Computed values

With r²SCAN+rVV10, we obtain for the reaction H2S(g) → SH* + H* (dissociative adsorption; SH goes to the In atom and H to the P atom) at two bonded surface atoms (bare In and bare P) on bare InP(110) (slab area 1.47 nm² per cell) (remark: not checked against measurements) an energy of adsorption of the unreacted species (exothermic taken as negative) of -0.89 eV and a reaction energy ΔE (separated reactants → product) of -1.16 eV.

Calculations on the Si-O pair (Si_As–O_As) in zinc-blende GaAs (defect charge of 0) with r2SCAN yield a QTAIM charge of a single Ga atom 1.9 Å away from the defect centre of 0.41 e, an average Bader charge of 2 Ga atoms 2.8 Å from the defect center of 0.90 e, an average Bader charge of 2 Ga atoms 3.2 Å from the defect center of 0.51 e, a QTAIM charge of a single Ga atom 3.9 Å away from the defect centre of 0.91 e, an average Bader charge of 2 As atoms 4.3 Å from the defect center of -0.67 e and a QTAIM charge of a single Ga atom 4.4 Å away from the defect centre of 0.50 e.

Calculations on the reaction O-H* + SiMe3(NMe2) → O-SiMe3* + HNMe2 (first ligand exchange) on α-cristobalite SiO2(101) with 2.4 OSiMe3 and 2.4 OH per nm² (periodic surface cell, 1.63 nm²) with r²SCAN+rVV10 (remark: not checked against measurements) yield a precursor-state adsorption energy before reaction (negative = bound) of -0.52 eV, a ΔE_rxn from the separated reactants to the separated products of -0.80 eV, a reaction energy excluding product desorption (separated reactants to adsorbed products) of -1.08 eV and a desorption energy of the volatile product of 0.28 eV.

With LAK ΔSCF on r²SCAN geometries, we obtain for an O atom (neighbours In at 2.13 Å (which has 5 O), In at 2.17 Å (6 O), In at 2.19 Å (5 O), In at 2.19 Å (6 O); 2.37 Å from the defect) at an O vacancy holding one H (charge +1; as H on metal; the missing O was bonded to 4 In; nearest metals In at 2.0 Å, In at 2.3 Å, In at 2.6 Å, In at 2.6 Å and In at 3.5 Å) in amorphous oxide with a metal composition of In:Ga:Zn = 4:1:1 (remark: not checked against measurements; a learned potential made the glass; without the cell's charged background, about 0.2 eV higher per unit of positive charge) a core-electron binding energy shift ΔCEBE of O 1s from the O mean in the defect-free film of 0.31 eV.